First-principles data

AgCo15B16 (space group Cm); r2SCAN; density: 7.75 g/cm³; energy above competing phases: 93 meV/atom; cohesive energy: 5.58 eV/atom; states at Fermi level: 0.21 per eV per atom